According to r2SCAN, rhombohedral Nb-W-Pt-Al compound Nb3W3PtAl (space group R3) has a mean density of states in a window of roughly ±0.4 eV centred on EF of 0.986 states/eV per atom and a ΔH_mix relative to W6PtAl (Pm-3) and Nb6PtAl (Pm-3) of 34.24 meV atom⁻¹.
At the PBEsol+DMFT level, tetragonal iron zirconium arsenide (FeZrAs2) (space group P4/nmm) shows a long-time d-shell moment in the paramagnet (maximum over sites) of 0.248 Bohr magnetons and a maximum short-time (τ = 0) d-shell moment of 1.719 Bohr magnetons.
At the r2SCAN level, tetragonal Hf-Zr-Nb-Sn compound HfZrNb2Sn2 (space group I4mm) shows a unit cell dimension a of 4.046 Å, a cell parameter along the c axis of 15.43 Å, a mass per unit volume of 9.110 g/cm3, an avg. NN distance rNN of 2.893 Å and a closest atom–atom distance of 2.861 Å.
At the PET-OMAD-S (machine-learned potential) level, monoclinic tantalum tungsten molybdenum sulfide (Ta2W2MoS10) (space group Cm) (remark: doubtful: it includes the strain energy of another functional's geometry) shows a formation enthalpy of -1.01 eV/atom.
At the PBEsol level, a film, in (110) orientation, of Sc-Au-Al compound Sc3AuAl2 (ca. 10 Å thick, outermost aluminum exchanged for zinc) shows an avg. NN distance rNN of 2.806 Å, an out-of-plane distance between the outermost atoms of 7.278 Å and a first-neighbor distance from a substitutional site to the film's host atoms of 2.781 Å.
Experimentally, Zr (P63/mmc) has a work function of 3.9 eV (thermionic emission). According to HSE06, a (110)-oriented surface of cubic Zr (space group Fm-3m) (t_film = 7.9 Å) has a work function Φ of 3.12 eV.
At the PBEsol level, Mg2LaAu4Zn (space group R-3m) shows a bulk elastic modulus of 89 GPa.
According to v2-sregTM, a (001)-oriented surface of monoclinic francium vanadium telluride (FrVTe2) (space group C2/c) (t_film = 11.3 Å) (remark: doubtful: the cell's symmetry or starting geometry may have kept it from a lower structure) has a work function Φ of 3.98 eV.
At the LDA+U level, F_i⁰ in monoclinic potassium manganese chloride (KMnCl3) (space group P21/m) (30-atom supercell) (remark: not the ground state) shows a total magnetization of the cell of 29 Bohr magnetons and a largest on-site spin moment of 4.730 Bohr magnetons.
At the LDA level, a (100)-oriented surface of tetragonal yttrium scandium antimonide (YScSb) (space group P4/nmm) (t_film = 10.7 Å) (remark: doubtful: it includes the strain energy of another functional's geometry) shows a surface energy γ of 1.40 J m⁻².
At the r²SCAN+D3(BJ)-ATM level, a (10-11)-oriented surface of zeta-V4C3 (t_film = 12.5 Å) shows a surface energy γ of 3.91 J m⁻².
According to rev-vdW-DF2, a sheet of HfZrSSe3 (space group Cm) (2 layers) has a valence band maximum below the vacuum level of 5.84 eV.